First-principles data

| Compound | Symmetry | System | experiment | Method | Calculated VBM–CBM gap [eV] |
|---|---|---|---|---|---|
| tetragonal hafnium(IV) oxide | - | biaxial ε∥ = +3%, (110) plane | HfO2 (phase not stated): band gap 5.6 eV (approximate, gate dielectric) | WC | 4.5 |
| LaCdAsO | P4/nmm, tetragonal | same cell size and shape as LaZnAsO | - | DD-RSH-CAM | 2.0 |
| Cd4Hg2S4TeSe | P1, triclinic | biaxial ε∥ = +1.5%, (001) plane | - | HSE06 hybrid DFT | 1.1 |
| Ba2PbF6 | Immm, orthorhombic | - | - | r²SCAN+SOC | 4.9 |
| Al2Se5 | I4/m, tetragonal | - | - | AM05 | 1.7 |
| YScAg4 | Cmmm, orthorhombic | - | - | HSE06 hybrid DFT | 0.0 |
| Mg2HgSTe2 | Imm2, orthorhombic | - | - | GW (G₀W₀@HSE06) | 2.2 |
| SrAgIn2Ge | I4mm, tetragonal | - | - | HSE06 hybrid DFT | 0.0 |
| TiPtSi | F-43m, cubic | ε_biax = +1% in the (001) plane, all other strains zero | - | DD-RSH-CAM | 1.4 |
| NaAlSe2 | C2/c, monoclinic | - | - | MN12-SX | 3.6 |
| beryllium dihydride | I-42d, tetragonal | -3.6% uniaxial deformation along [100] | - | QSGW | 8.2 |
| Cu3AgCl4 | I-42m | - | - | HSEsol | 2.1 |
| dimagnesium silicate | Cmc21, orthorhombic | P = 5 GPa | Mg2SiO4 (forsterite, Pnma) at ambient pressure: band gap 7.8 eV | RS-DDH | 8.5 |
| Ir2CoAl4 | R-3m | - | - | r²SCAN+rVV10 | 0.0 |
| monoclinic gallium sesquiselenide | - | - | band gap 1.96 eV (β, 300 K, indirect, electroabsorption) | HSE12 | 2.3 |
| Ga2NP | R3m, rhombohedral | biaxial ε∥ = -1.5%, (0001) plane | - | AM05 | 0.0 |
| vanadium(IV) selenide | Pnma, orthorhombic | same cell size and shape as HfSe2 | - | HSE06 hybrid DFT | 0.0 |
| LuScS2Cl2 | Pmm2 | - | - | HSE06+D3 | 3.3 |
| ZnIn2S2Se2 | P1, triclinic | P = 8 GPa | - | HSE06 hybrid DFT | 2.3 |
| MgCu2SiS4 | I-42m | +1.5% biaxial strain in the (001) plane | unstrained MgCu2SiS4 (orthorhombic, Pmn21): band gap 3.2 eV | ωB97X | 7.7 |
| YAuSn | P63mc | - | - | optB86b-vdW | 0.0 |
| α-germanium(II) telluride | - | - | optical gap 0.8 eV (crystalline, approximate absorption edge, probably Burstein-shifted above the true gap) | MN12-SX | 1.4 |
| Hf3Au | Pm-3n, cubic | - | - | GGA-PBEsol | 0.0 |
| AlLa2Y | I-4m2, tetragonal | - | - | r²SCAN+SOC | 0.0 |